Computed values

## ZnMg<sub>3</sub>Li<sub>4</sub>As<sub>4</sub> in P-43m, no. 215
PBEsol results
hole effective mass m<sub>h</sub>* harmonically averaged over directions: 0.229 m₀
shear modulus (VRH average): 38.39 GPa
modulus of elasticity (Hill average): 92.18 GPa
highest Γ-point phonon frequency of the simulation cell: 402.5 cm^-1
mixing enthalpy with respect to F-43m LiZnAs and F-43m LiMgAs: 12.14 meV atom⁻¹
VRH Poisson's ratio: 0.201

## ZrSiC<sub>2</sub> in P3m1, no. 156, under uniaxial strain of +1.2% in the [11-20] direction
rSCAN results
hole effective mass m<sub>h</sub>* harmonically averaged over directions: 0.318 m₀

## InAlN2 in R3m
revPBE+D3(BJ) results
hole effective mass m<sub>h</sub>* harmonically averaged over directions: 0.364 m₀

## silver gallium ditelluride (AgGaTe<sub>2</sub>) in I-42d, no. 122
vdW-DF-C09 results
remark: doubtful: the gap is so narrow that the bands may be inverted
hole effective mass m<sub>h</sub>* harmonically averaged over directions: 0.071 m₀

## LiScS2 in R-3m, at 8 GPa
optB88-vdW results
hole effective mass m<sub>h</sub>* harmonically averaged over directions: 0.750 m₀

## Al3P2Sb in I-4m2, -0.8% biaxial strain in the (001) plane
PBEsol results
remark: doubtful
hole effective mass m<sub>h</sub>* harmonically averaged over directions: 0.368 m₀

## Cu2InAlO4 in R-3m
PBEsol results
remark: doubtful
hole effective mass m<sub>h</sub>* harmonically averaged over directions: 2.750 m₀

## MgCN2 in R-3m, +2.4% biaxial strain in the (0001) plane
BLYP results
hole effective mass m<sub>h</sub>* harmonically averaged over directions: 1.306 m₀
E(ε) − E(0): 6.030 meV atom⁻¹
average of the two in-plane principal stresses (tension taken as positive): 3.568 GPa

## cristobalite-type boron arsenate, under an applied pressure of 5 GPa
mBJ results
remark: doubtful
hole effective mass m<sub>h</sub>* harmonically averaged over directions: 4.000 m₀

## AgK<sub>3</sub>Br<sub>4</sub> in Pm-3m, no. 221
PBEsol results
remark: doubtful
hole effective mass m<sub>h</sub>* harmonically averaged over directions: 0.843 m₀

## WSrSe<sub>4</sub> in I4<sub>1</sub>/a, no. 88
PBEsol results
hole effective mass m<sub>h</sub>* harmonically averaged over directions: 0.983 m₀

## GaB2N2P in I-4m2
PBEsol results
hole effective mass m<sub>h</sub>* harmonically averaged over directions: 0.331 m₀
shear modulus (VRH average): 163.9 GPa
modulus of elasticity (Hill average): 391.5 GPa
single-crystal elastic constant C11: 447.1 GPa
single-crystal elastic constant C12: 38.48 GPa

## GeSiC<sub>2</sub> in P-6m2, no. 187, under uniaxial strain of -3% in the [1-100] direction
PBE+D3 results
remark: doubtful
hole effective mass m<sub>h</sub>* harmonically averaged over directions: 1.518 m₀

## orthorhombic barium diiodide in Pnma, no. 62
SCAN results
hole effective mass m<sub>h</sub>* harmonically averaged over directions: 0.882 m₀

## rhombohedral germanium monotelluride, biaxially strained by -0.8% in the (0001) plane
PBE results
hole effective mass m<sub>h</sub>* harmonically averaged over directions: 0.220 m₀
measured: GeTe (R3m): hole mass = 0.3 m_e (2e+20 carriers per cm³, density-of-states)

## Ga2AlP3 in I-4m2
LDA results
hole effective mass m<sub>h</sub>* harmonically averaged over directions: 0.246 m₀

## 2H-tin(IV) sulfide
optB86b-vdW results
hole effective mass m<sub>h</sub>* harmonically averaged over directions: 0.698 m₀

## silver(I) nitrate (AgNO<sub>3</sub>) in R-3c, no. 167
PBEsol results
hole effective mass m<sub>h</sub>* harmonically averaged over directions: 2.274 m₀
shear modulus (VRH average): 9.94 GPa
modulus of elasticity (Hill average): 27.83 GPa
single-crystal elastic constant C11: 72.68 GPa
single-crystal elastic constant C12: 49.56 GPa

## NbRb<sub>3</sub>O<sub>8</sub> in I-42m, no. 121
PBEsol results
remark: doubtful
hole effective mass m<sub>h</sub>* harmonically averaged over directions: 3.981 m₀

## boron nitride (BN) in F-43m, no. 216, under uniaxial strain of -2.4% in the [110] direction
LDA results
hole effective mass m<sub>h</sub>* harmonically averaged over directions: 0.540 m₀
E(ε) − E(0): 10.19 meV atom⁻¹
applied uniaxial stress (σ > 0 for tension): -24.17 GPa

## γ-CuI in F-43m
r2SCAN+D3(BJ) results
hole effective mass m<sub>h</sub>* harmonically averaged over directions: 0.460 m₀
measured: hole mass = 1.4 m_e (from emission band temperature shift, exciton-electron collision emission)

## sphalerite (zinc(II) sulfide), under an applied pressure of 9 GPa
PBEsol+D3 results
hole effective mass m<sub>h</sub>* harmonically averaged over directions: 0.368 m₀
measured: ZnS (zincblende, F-43m) at ambient pressure: hole mass = 0.59 m_e (300 K)

## spinel magnesium thioindate
MS2 results
hole effective mass m<sub>h</sub>* harmonically averaged over directions: 0.774 m₀

## ScAlN2 in R3m, +0.5% uniaxial strain along [1-100]
PBE results
remark: doubtful
hole effective mass m<sub>h</sub>* harmonically averaged over directions: 2.231 m₀

## CsNa3I4 in Pm-3m
PBEsol results
remark: doubtful
hole effective mass m<sub>h</sub>* harmonically averaged over directions: 0.760 m₀

## K2PdC2 in P-3m1, +1.5% uniaxial strain along [0001], other dimensions held
PBEsol results
remark: doubtful
hole effective mass m<sub>h</sub>* harmonically averaged over directions: 0.798 m₀

## half-Heusler titanium nickel stannide, under an applied pressure of 5 GPa
PBE results
hole effective mass m<sub>h</sub>* harmonically averaged over directions: 0.921 m₀

## c-boron monophosphide, under an applied pressure of 20 GPa
PBEsol results
hole effective mass m<sub>h</sub>* harmonically averaged over directions: 0.279 m₀
shear modulus (VRH average): 184.7 GPa
modulus of elasticity (Hill average): 441.0 GPa
single-crystal elastic constant C11: 429.8 GPa
single-crystal elastic constant C12: 145.6 GPa
measured: BP (F-43m) at ambient pressure: shear modulus = 136 GPa, Young's modulus = 324 GPa; BP (zincblende, F-43m) at ambient pressure: C11 = 315 GPa, C12 = 100 GPa (298 K, Brillouin scattering)

## scandium trifluoride (ScF<sub>3</sub>) in Pm-3m, no. 221
AM05 results
remark: doubtful
hole effective mass m<sub>h</sub>* harmonically averaged over directions: 3.722 m₀

## wurtzite zinc(II) oxide
AM05 results
hole effective mass m<sub>h</sub>* harmonically averaged over directions: 0.442 m₀
measured: hole mass = 0.59 m_e (wurtzite, single value)

## cubic boron monoarsenide, biaxially strained by +0.8% in the (111) plane
optB88-vdW results
hole effective mass m<sub>h</sub>* harmonically averaged over directions: 0.238 m₀
E(ε) − E(0): 1.868 meV atom⁻¹
average of the two in-plane principal stresses (tension taken as positive): 2.631 GPa

## pyrite FeS2 in Pa-3, at 20 GPa
PBEsol results
remark: doubtful: the gap is so narrow that the bands may be inverted
hole effective mass m<sub>h</sub>* harmonically averaged over directions: 1.493 m₀